Calculated properties

| compound | symmetry | case | functional | remark | result | measured |
|---|---|---|---|---|---|---|
| Ba₂ZnO₃(010) with a TaN(101̄0) (P6̄2m) overlayer | - | - | r²SCAN+rVV10 | - | shortest interatomic distance across the interface 2.02 Å; interface dipole Δ 4.67 eV | - |
| monoclinic CuO | C2/c | - | HSE06 | in its own antiferromagnetic order | net magnetization 0.00 μB/atom | - |
| Au₂Ba₈InRh | P2/m, #10 | - | r2SCAN | - | quadrupole asymmetry parameter for rhodium 0.08; Vzz at the Au nucleus -5.17 ×10²¹ V/m²; quadrupole asymmetry parameter for gold 0.05; absolute value of the nuclear quadrupole coupling constant of gold 68.3 MHz; position of the highest-frequency peak in the gold NQR spectrum 34.2 MHz | - |
| Ba₃Sn₂Sr | Ibam, #72 | conduction electrons | r²SCAN+SOC | The undoped crystal's own electrons and holes change the coefficient by 10 μV/K or more up to 10¹⁸ per cm³ at 300 K, up to 10¹⁹ at 600 K and up to 10²⁰ at 900 K, and the second set's often at heavier doping and lower temperature too. Those values, of which some even have their sign reversed, hang on the gap, and on giving electrons and holes the same relaxation time. r2SCAN usually makes a gap too narrow | thermopower at room temperature for a doping level of 1e+21 cm⁻³ -74 μV K⁻¹ | - |
| copper aluminium ditelluride | I4̄2d, #122 | vanadium on the Cu site, in the growth that favours it most | r²SCAN+rVV10 with HSE06 band edges | - | formation energy at the VBM for charge state -2 6.83 eV | - |
| CoNiSi₂Sr | I4̄m2, #119 | - | r²SCAN+SOC | - | anisotropy constant K -0.12 MJ/m³; MAE -0.065 meV per magnetic atom | - |
| YP3O9 | C2221 | - | r2SCAN | - | RMS atomic displacement (Y, a axis, 298 K) 0.072 Å; u_rms(Y) along b at 298 K 0.070 Å; Y c-axis RMS displacement at 298 K 0.077 Å; RMS atomic displacement (P, a axis, 298 K) 0.071 Å; u_rms(P) along b at 298 K 0.074 Å; P c-axis RMS displacement at 298 K 0.082 Å | - |
| glassy Sb₃₅Se₆₅ | - | - | r2SCAN | - | static relative permittivity εr 20.520 | - |
| strontium titanium trioxide | R3̄c, #167 | Eu on the Sr site (EuSr), in the growth that favours it most | r²SCAN with HSE06 band edges | By its imaginary polar vibration the perfect crystal would distort at 0 K, and these numbers are for the undistorted form | formation energy at the VBM for charge state 0 0.03 eV | - |
| Se₄V₃ | C2/m, #12 | - | r²SCAN+SOC | - | anisotropy constant K 0.33 MJ/m³; MAE 0.093 meV per magnetic atom | - |
| Hf6FeIn2 | P-62m | - | r²SCAN+SOC | - | anisotropy constant K 0.56 MJ/m³; MAE 0.66 meV per magnetic atom | - |
| LaCrO3 | Pnma | - | r²SCAN+SOC | - | anisotropy constant K 0.019 MJ/m³; MAE 0.0070 meV per magnetic atom | - |
| Pt₄Rh₄Sb | I4/mmm, #139 | - | r2SCAN | - | Vzz at the Rh nucleus -0.57 ×10²¹ V/m²; quadrupole asymmetry parameter for rhodium 0.56; Vzz at the Pt nucleus -3.11 ×10²¹ V/m²; quadrupole asymmetry parameter for platinum 0.23 | - |
| BaTi2O5 | C2 | - | r2SCAN | - | Ba RMS displacement per axis at 298 K 0.082 Å; Ti RMS displacement per axis at 298 K 0.066 Å; O RMS displacement per axis at 298 K 0.082 Å | - |
| glassy Si₄₀N₄₀O₂₀ (at.%) | - | Ni on the Si site (NiSi) | HSE06 | this method missed its lab check in oxides; a learned potential made the glass | standard deviation over sites of the vertical charge transition level above the VBM, charge -1 to 0 0.67 eV | - |
| CrMnRh₂ | P4/mmm, #123 | - | r²SCAN+SOC | - | orbital moment of Cr for c-axis magnetisation -0.002 μ_B; orbital moment of Mn for c-axis magnetisation 0.018 μ_B; orbital moment of Rh for c-axis magnetisation 0.006 μ_B; μ_orb of Cr (spins ∥ a) 0.009 μ_B; μ_orb of Mn (spins ∥ a) 0.021 μ_B | - |
| AlNd₃NiS₇ | P6₃, #173 | - | r2SCAN | - | Weiss constant θ without 4f-electron moments -93 K | - |
| Al₂InP₃ | Cc, #9 | - | r2SCAN | - | polaron effective mass mp* (holes) 0.64 m_e | - |
| C₃Na₃O₉Y | Ama2, #40 | at 300 K | r2SCAN | - | κ_lat (a axis) 1.5 W m-1 K-1; lattice contribution to the b-axis thermal conductivity 1.3 W m-1 K-1; κph ∥ c 1.3 W m-1 K-1 | - |
| Ni(100) with a NbAs(001) overlayer | - | - | r²SCAN+rVV10 | the work of separation and contact potential missed their lab checks | W_sep 3.87 J/m^2; shortest interatomic distance across the interface 2.33 Å; ΔΦ (film relative to the substrate) -0.58 eV | - |
| AgAu₄Ti | Pmmm, #47 | - | r2SCAN | - | quadrupole asymmetry parameter for titanium 0.03; quadrupole asymmetry parameter for silver 0.58 | - |
| BaGa₂Ge₂O₈ | P2₁/c, #14 | F on the O site (FO), site 4e at 0.43 0.19 0.57 | r²SCAN with HSE06 band edges | - | Ec − ε(+1/-1) 1.26 eV | - |
| BiInS₂ | R3̄m, #166 | - | r²SCAN+rVV10 | - | Vzz at the Bi nucleus 0.64 ×10²¹ V/m²; absolute value of the nuclear quadrupole coupling constant of bismuth 6.57 MHz; position of the highest-frequency peak in the bismuth NQR spectrum 1.10 MHz | - |
| pyrite-type ruthenium(IV) sulfide | Pa3̄, #205 | on the r2SCAN structure | G₀W₀@r²SCAN, plus r²SCAN's shift by spin-orbit coupling | - | theoretical direct band gap 1.41 eV | smallest direct gap 1.85 eV |